Formula & System & Functional & Remark & Grafting energy per molecule from the vapour onto the ungrafted surface (favourable when negative) [eV] & Substrate work function before coating [eV] \\
\hline
bare Cu(100) & ordered monolayer of the phosphonic acid C11H25O3P (R-PO(OH)2 → RPO3H* + ½ H2, R = undecyl), 3.94 molecules per nm², 1 per cell & r2SCAN+rVV10 on rev-vdW-DF2 geometries & not checked against measurements & -2.76 & 4.69 \\